At the r2SCAN meta-GGA level, an O atom (bonded to 1 In and 2 Ga; 3.77 Å from the defect) at interstitial H (charge +1; as a hydroxyl; nearest metals Ga at 2.4 Å, Ga at 2.5 Å, In at 2.6 Å, In at 2.9 Å and In at 3.1 Å) in amorphous In-Ga mixed oxide with a molar In-to-Ga ratio of 1:2 (remark: not checked against measurements; a learned potential made the glass; without the cell's charged background, about 0.2 eV higher per unit of positive charge; with the core hole its sign may differ) shows an initial-state O 1s binding-energy shift (relative to its element's mean in the defect-free film) of 0.33 eV and an initial-state O 1s binding-energy shift (relative to the same atom without the defect) of 0.03 eV. At the r2SCAN meta-GGA level, an O atom (bonded to 4 In; 3.05 Å from the defect) at an O vacancy (charge +2; the missing O was bonded to 3 In; nearest metals In at 2.5 Å, In at 2.9 Å, In at 3.2 Å, In at 3.6 Å and In at 3.8 Å) in amorphous-phase In2O3 (remark: not checked against measurements; a learned potential made the glass; includes a lasting rearrangement of the glass; without the cell's charged background, about 0.2 eV higher per unit of positive charge; with the core hole its sign may differ) shows an initial-state O 1s binding-energy shift (relative to its element's mean in the defect-free film) of 0.23 eV and an initial-state O 1s binding-energy shift (relative to the same atom without the defect) of 0.16 eV. According to r2SCAN meta-GGA, an O atom (bonded to 2 In and 2 Zn; 3.05 Å from the defect) at an O vacancy (charge 0; the missing O was bonded to 2 In, 1 Ga and 1 Zn; nearest metals Ga at 1.7 Å, In at 2.1 Å, In at 2.4 Å, Zn at 2.7 Å and Zn at 2.9 Å) in amorphous In-Ga-Zn-O (In:Ga:Zn = 2:1:3) (remark: not checked against measurements; a learned potential made the glass; it may ionize in a larger cell; with the core hole its sign may differ) has an initial-state O 1s binding-energy shift (relative to its element's mean in the defect-free film) of -0.19 eV and an initial-state O 1s binding-energy shift (relative to the same atom without the defect) of 0.17 eV. At the r2SCAN meta-GGA level, an O atom (bonded to 1 In, 1 Ga and 1 Zn; 2.66 Å from the defect) at an O vacancy holding one H (charge -1; as H on metal; the missing O was bonded to 2 In and 2 Zn; nearest metals In at 1.7 Å, Zn at 1.9 Å, Zn at 2.0 Å, Zn at 2.6 Å and Zn at 3.3 Å) in amorphous In-Ga-Zn-O (In:Ga:Zn = 1:1:2) (remark: not checked against measurements; a learned potential made the glass; it may ionize in a larger cell; metals trap two of the electrons, and in HSE06 such forms are almost never as stable as charge +1; includes a lasting rearrangement of the glass; without the cell's charged background, about 0.2 eV higher per unit of positive charge; with the core hole its sign may differ) shows an initial-state O 1s binding-energy shift (relative to its element's mean in the defect-free film) of 0.31 eV and an initial-state O 1s binding-energy shift (relative to the same atom without the defect) of -0.05 eV. At the r2SCAN meta-GGA level, an O atom (bonded to 3 In and 1 Zn; 3.90 Å from the defect) at an O vacancy holding two H (charge 0; as two H on metals; the missing O was bonded to 2 In and 1 Ga; nearest metals Ga at 1.8 Å, In at 2.1 Å, In at 2.4 Å, Ga at 3.4 Å and Zn at 3.5 Å) in amorphous In-Ga-Zn oxide (In:Ga:Zn = 3:1:2) (remark: not checked against measurements; a learned potential made the glass; with the core hole its sign may differ) shows an initial-state O 1s binding-energy shift (relative to its element's mean in the defect-free film) of -0.16 eV and an initial-state O 1s binding-energy shift (relative to the same atom without the defect) of -0.02 eV. At the r2SCAN meta-GGA level, an O atom (neighbours Zn at 1.87 Å (which has 4 O), Zn at 1.88 Å (4 O), Zn at 1.93 Å (4 O); 2.84 Å from the defect) at an O vacancy holding one H (charge -1; as H on metal; the missing O was bonded to 4 Zn; nearest metals Zn at 1.6 Å, Zn at 1.8 Å, Zn at 1.9 Å, Zn at 2.1 Å and Zn at 2.9 Å) in amorphous Ga-Zn oxide (Ga:Zn = 1:2) (remark: not checked against measurements; a learned potential made the glass; it may ionize in a larger cell; metals trap two of the electrons, and in HSE06 such forms are almost never as stable as charge +1; without the cell's charged background, about 0.2 eV higher per unit of positive charge; with the core hole its sign may differ) shows an initial-state O 1s binding-energy shift (relative to its element's mean in the defect-free film) of -0.78 eV and an initial-state O 1s binding-energy shift (relative to the same atom without the defect) of -0.95 eV. At the r2SCAN meta-GGA level, an O atom (bonded to 2 In and 2 Zn; 3.28 Å from the defect) at interstitial H (charge -1; as H on metal; nearest metals Zn at 1.6 Å, Zn at 1.7 Å, Zn at 2.7 Å, Zn at 2.8 Å and In at 2.8 Å) in amorphous In-Zn mixed oxide with a molar In-to-Zn ratio of 1:5 (remark: not checked against measurements; a learned potential made the glass; usually not the lowest form at this charge; without the cell's charged background, about 0.2 eV higher per unit of positive charge; with the core hole its sign may differ) shows an initial-state O 1s binding-energy shift (relative to its element's mean in the defect-free film) of 0.16 eV and an initial-state O 1s binding-energy shift (relative to the same atom without the defect) of -0.03 eV. At the r2SCAN meta-GGA level, an O atom (bonded to 4 Ga; 3.25 Å from the defect) at an O vacancy (charge 0; the missing O was bonded to 3 Ga; nearest metals Ga at 1.7 Å, Ga at 1.9 Å, Ga at 3.1 Å, Ga at 3.2 Å and Ga at 3.7 Å) in amorphous Ga2O3 (remark: not checked against measurements; a learned potential made the glass; includes a lasting rearrangement of the glass; with the core hole its sign may differ) shows an initial-state O 1s binding-energy shift (relative to its element's mean in the defect-free film) of 0.07 eV and an initial-state O 1s binding-energy shift (relative to the same atom without the defect) of -0.22 eV.